Calculated properties

Er2SmK3O6 (C2/m); r2SCAN; mean electron mass: 0.69 m_e